Computed values

r2SCAN meta-GGA run on MgLaPdSi2 (I-4m2), As substituting for Si, 1 in 10 finished: cell length a = 4.233 Å, c = 10.85 Å, mean dopant–neighbour distance over the 5 closest atoms = 2.659 Å, volumetric strain based on volume per atom = 0.517 %
r2SCAN0 run on In2SbBi (P-4m2), neutral Sb-on-In antisite defect, 32-atom simulation cell finished: calculated HOMO-LUMO gap = 0.000 eV
r2SCAN meta-GGA run on IrRh (Pmmn), (010) facet, 11.4 Å thick film finished: density of states N(E) averaged over approximately EF ± 0.2 eV = 1.142 states/eV per atom
HSE06 hybrid DFT run on Sr5N2S2 (C2/m) finished: ΔEf = -1.24 eV/atom
DFT (PBEsol) run on tantalum nitride (TaN) (P-62m), substitutional Ag impurity at the Ta site (3-fold site), 16.7% Ag-doped finished: density of states N(E) averaged over approximately EF ± 0.4 eV = 0.327 states/eV per atom
WC run on CdBi2PbO6 (R3), substitutional H impurity at the O site (site 1 of 2), 1/24 substitution finished: net spin magnetic moment per cell = 1 μB, largest atomic spin magnetic moment = 0.191 μB
HSE06 hybrid DFT run on CdZn3S2Te2 (Pm), neutral Cd self-interstitial, 32-atom simulation cell finished: maximum atomic displacement in the host lattice = 1.421 Å
HSE06 hybrid DFT run on MnP-type vanadium monosulfide, (110) facet, 6.9 Å thick film (remark: doubtful: it includes the strain energy of another functional's geometry) finished: specific surface energy = 1.28 J/m^2
DFT-LDA run on TiNbO4 (I4_1md), (110) facet, 7.1 Å thick film finished: electron work function = 4.74 eV
r2SCAN meta-GGA run on VIr8 (I4/mmm), (110) facet, 11.4 Å thick film finished: mean nearest-neighbour (NN) spacing = 2.621 Å, film thickness measured between the outermost atomic centers = 9.355 Å, shortest interatomic distance = 2.584 Å
DFT (PBEsol) run on BaTiRhP2 (I-4m2), neutral Ti-on-Rh antisite defect, 25-atom simulation cell, with respect to the elemental phases finished: formation enthalpy = 0.22 eV
HSE06 hybrid DFT run on TaNb2CN2 (P3m1), substitutional B impurity at the C site (site 1 of 2), 1/8 substitution finished: substitutional energy = 0.77 eV
r2SCAN meta-GGA run on WRuNi2 (I-4m2), (100) facet, 7.4 Å thick film finished: mean nearest-neighbour (NN) spacing = 2.492 Å, film thickness measured between the outermost atomic centers = 5.642 Å, shortest interatomic distance = 2.448 Å
HSE06 hybrid DFT run on GeSi3 (Pm), neutral Si vacancy (site 2 of 12), 32-atom cell, Ge-rich (remark: doubtful: it includes the strain energy of another functional's geometry) finished: formation enthalpy = 2.92 eV
r2SCAN+D3(BJ) run on Ta4MoSe10 (Cm), substitutional Sb impurity at the Ta site (site 3 of 4), 1/12 substitution finished: substitutional energy = 3.83 eV
HSE06 hybrid DFT run on WSi2C3 (Imm2), (010) facet, 14.3 Å thick film finished: density of states N(E) averaged over approximately EF ± 0.2 eV = 0.174 states/eV per atom
r2SCAN meta-GGA run on PbSnO3 (C2/m), (100) surface, 6.3 Å film finished: specific surface energy = 0.35 J/m^2
DFT-LDA run on Na2ZnSnS4 (I-42m) finished: conduction-band effective mass = 0.23 m0
DFT (PBEsol) run on VSn2 (P6_422), (0001) facet, 12.1 Å thick film (remark: doubtful) finished: electron work function = 4.21 eV
r2SCAN meta-GGA run on WSTe, substitutional Mo impurity at the W site (6-fold site) in a sheet, 1/12 substitution finished: substitutional energy = -0.43 eV
HSE06+D3(BJ) run on Hf3PtSe8 (P-3m1), neutral Pt vacancy, 48-atom simulation cell finished: calculated widest band gap in the vicinity of the Fermi level = 0.705 eV, calculated HOMO-LUMO gap = 0.000 eV
rev-vdW-DF2 run on Bi2InSe4Cl (C2/m), neutral Bi vacancy, 24-atom simulation cell, with respect to the elemental phases (remark: doubtful: it includes the strain energy of another functional's geometry) finished: formation enthalpy = 3.41 eV
HSE06 hybrid DFT run on Ag2SiTe3 (Cc), (010) facet, 19.9 Å thick film finished: E_vac − E_VBM = 5.47 eV
r2SCAN meta-GGA run on ZrTiTe3 (P2_1/m), (010) facet, 3.8 Å thick film finished: electron affinity (EA) = 4.69 eV